At the r2SCAN+U level, CsCoCrCl6 [#216] shows a density of 3.27 g/cm³ and an energy above competing phases of 177 meV/atom.